With RPBE at r2SCAN's lattice, we obtain for the N_C–P_Si center in 4H-SiC (4H structure, net charge 0, Cs-symmetric geometry) a mean distance from P to 3 C neighbours (for the defect's P) of 1.806 Å and a mean distance from N to 3 Si neighbours (for the defect's N) of 1.790 Å.